crystal & space group & case & experimental value & theory & remark & result \\
\hline
Pd2InGa & P63/mmc & Sn substituting for In, 1 in 8 & - & HSE06 & - & mean density of states in a window of roughly ±0.4 eV centred on E$_{F}$ 0.235 states/eV per atom \\
Au$_{3}$Pt & No. 25 & neutral Au vacancy defect (VAu) (site 1 of 3), calculated in a cell of 32 atoms & - & r2SCAN+rVV10 & - & mean density of states in a window of roughly ±0.4 eV centred on E$_{F}$ 0.415 states/eV per atom \\
Mn2Au9Ag & P4/mmm & Pd substituting for Au (site 4 of 4), 1 in 18 & - & PBEsol & not the ground state & mean density of states in a window of roughly ±0.4 eV centred on E$_{F}$ 0.474 states/eV per atom; spin polarization near the Fermi level -39.57 %; total magnetic moment per cell 18.13 Bohr magnetons; largest atomic spin magnetic moment 4.200 Bohr magnetons \\
NiScSi$_{3}$ & No. 65 & - & - & HSE06 & - & mean density of states in a window of roughly ±0.4 eV centred on E$_{F}$ 0.199 states/eV per atom \\
WTaS$_{3}$Se & No. 1 & - & - & r2SCAN & - & mean density of states in a window of roughly ±0.4 eV centred on E$_{F}$ 0.413 states/eV per atom \\
Ti$_{4}$C$_{3}$As & No. 194 & B substitutional on C (BC) (site 1 of 2), 16.7% B-doped & - & r2SCAN+rVV10 & - & mean density of states in a window of roughly ±0.4 eV centred on E$_{F}$ 0.348 states/eV per atom \\
ZnSe & No. 225 & - & ZnSe (F-43m): shear modulus 29 GPa (polycrystal, 298 K); ZnSe (zincblende, F-43m): Young's modulus 67 GPa & HISS & - & mean density of states in a window of roughly ±0.4 eV centred on E$_{F}$ 0.148 states/eV per atom; Hill shear modulus 45.94 GPa; Young's modulus (Voigt–Reuss–Hill average) 116.6 GPa; C11 133.3 GPa; C12 59.32 GPa; C44 53.09 GPa \\
Al$_{3}$Ni & No. 62 & Ag substitutional on Ni (AgNi), 1 out of 8 & - & MS1 & - & mean density of states in a window of roughly ±0.4 eV centred on E$_{F}$ 0.276 states/eV per atom \\
SnGeSi$_{4}$ & No. 164 & neutral Si on the Sn site (SiSn), calculated in a cell of 36 atoms & - & HSE06 & - & mean density of states in a window of roughly ±0.4 eV centred on E$_{F}$ 0.036 states/eV per atom \\
Ni3W & Pm-3m & - & - & r2SCAN & - & mean density of states in a window of roughly ±0.4 eV centred on E$_{F}$ 1.134 states/eV per atom; spin polarization near the Fermi level 51.43 %; largest atomic spin magnetic moment 0.643 Bohr magnetons; orbital magnetic moment of the most magnetic element -0.134 Bohr magnetons \\
Co$_{3}$Si & No. 194 & - & - & HSE06 & doubtful: a missing or small moment may come from starting with too little spin, or none & mean density of states in a window of roughly ±0.4 eV centred on E$_{F}$ 0.485 states/eV per atom \\
AlCuPdY$_{3}$Mg$_{3}$ & No. 143 & neutral interstitial Y ($\mathrm{Y_{i}}$), calculated in a cell of 27 atoms & - & r2SCAN & - & mean density of states in a window of roughly ±0.4 eV centred on E$_{F}$ 0.596 states/eV per atom \\
CuAuPt$_{2}$ & No. 194 & Zn substitutional on Cu (ZnCu), 25% Zn-doped & - & WC & - & mean density of states in a window of roughly ±0.4 eV centred on E$_{F}$ 0.598 states/eV per atom \\
TiWMoAl9 & Fmm2 & Zn substituting for Al (next to 8 Al, 1 Mo, 1 Ti and 2 W), 1 in 27 & - & HSE06 & - & mean density of states in a window of roughly ±0.4 eV centred on E$_{F}$ 0.209 states/eV per atom \\
Ag$_{2}$PdMg$_{4}$ & No. 166 & Cd substitutional on Ag (CdAg), 1 out of 8 & - & mBEEF & - & mean density of states in a window of roughly ±0.4 eV centred on E$_{F}$ 0.310 states/eV per atom \\
Al$_{5}$Zn$_{2}$Ti & No. 2 & - & - & r2SCAN & - & mean density of states in a window of roughly ±0.4 eV centred on E$_{F}$ 0.322 states/eV per atom \\
corundum-type V$_{2}$O$_{3}$ & - & - & ordered moment 1.2 μB (for V) & PBEsol & - & mean density of states in a window of roughly ±0.4 eV centred on E$_{F}$ 0.518 states/eV per atom; spin polarization near the Fermi level 23.12 %; largest atomic spin magnetic moment 1.018 Bohr magnetons \\
Zr3AlN2 & P63/mmc & Nb substituting for Zr (6-fold site), 1 in 24 & - & optPBE-vdW & - & mean density of states in a window of roughly ±0.4 eV centred on E$_{F}$ 0.451 states/eV per atom \\
W$_{3}$Si$_{4}$ & No. 139 & - & - & rMS-RPBEl & - & mean density of states in a window of roughly ±0.4 eV centred on E$_{F}$ 0.199 states/eV per atom \\
YCuMnGe2 & I-4m2 & - & - & HSE06 & - & mean density of states in a window of roughly ±0.4 eV centred on E$_{F}$ 0.287 states/eV per atom; spin polarization near the Fermi level -36.07 %; largest atomic spin magnetic moment 3.997 Bohr magnetons \\
RhLaMgSi$_{2}$ & No. 119 & Zn substitutional on Si (ZnSi), 1 out of 10 & - & r2SCAN & - & mean density of states in a window of roughly ±0.4 eV centred on E$_{F}$ 0.548 states/eV per atom \\
Cs2TaBr2Cl2I2 & Fmmm & - & - & HSE06 & doubtful: a missing or small moment may come from starting with too little spin, or none & mean density of states in a window of roughly ±0.4 eV centred on E$_{F}$ 0.327 states/eV per atom \\
Pb$_{3}$Au & No. 121 & - & - & MN15-L & - & mean density of states in a window of roughly ±0.4 eV centred on E$_{F}$ 0.470 states/eV per atom \\
Zn$_{5}$Pt$_{5}$La$_{2}$ & No. 47 & - & - & MGGAC & - & mean density of states in a window of roughly ±0.4 eV centred on E$_{F}$ 0.461 states/eV per atom \\
Au$_{4}$PtCr$_{3}$ & No. 65 & - & - & PBEsol & not the ground state; doubtful: it relaxed to a cell whose proportions differ from the given one's by over 8% & mean density of states in a window of roughly ±0.4 eV centred on E$_{F}$ 0.967 states/eV per atom; spin polarization near the Fermi level 50.78 %; Hill shear modulus 39.59 GPa; Young's modulus (Voigt–Reuss–Hill average) 109.2 GPa; highest Γ-point phonon frequency of the simulation cell 236.8 cm^-1; largest atomic spin magnetic moment 3.553 Bohr magnetons \\
Al$_{4}$W & No. 1 & Bi substitutional on W (BiW) (11-fold site), 1 out of 6 & - & r2SCAN & - & mean density of states in a window of roughly ±0.4 eV centred on E$_{F}$ 0.288 states/eV per atom \\
Ni2GaSi & P4/mmm & Zn substituting for Ni, 1 in 16 & - & r2SCAN & - & mean density of states in a window of roughly ±0.4 eV centred on E$_{F}$ 0.238 states/eV per atom \\
SrAu2ZnSn & I-4m2 & neutral Sn-on-Au antisite, 25-atom cell & - & r2SCAN & - & mean density of states in a window of roughly ±0.4 eV centred on E$_{F}$ 0.394 states/eV per atom \\
Ru$_{3}$Nb$_{2}$Y & No. 123 & - & - & PBEsol & - & mean density of states in a window of roughly ±0.4 eV centred on E$_{F}$ 0.852 states/eV per atom \\
NiCrGe & No. 63 & neutral O interstitial defect ($\mathrm{O_{i}}$), calculated in a cell of 24 atoms & - & HSEsol & - & mean density of states in a window of roughly ±0.4 eV centred on E$_{F}$ 0.269 states/eV per atom; total magnetic moment per cell 0.057 Bohr magnetons; largest atomic spin magnetic moment 3.303 Bohr magnetons \\
Zn$_{3}$Ti$_{3}$N & No. 227 & In substitutional on Zn (InZn) (6-fold site), 1 out of 12 & - & r2SCAN+rVV10 & - & mean density of states in a window of roughly ±0.4 eV centred on E$_{F}$ 0.661 states/eV per atom \\
MoW$_{2}$TaSe$_{8}$ & No. 8 & neutral W vacancy defect (VW) (site 2 of 2), calculated in a cell of 24 atoms & - & N12 & - & mean density of states in a window of roughly ±0.4 eV centred on E$_{F}$ 0.272 states/eV per atom \\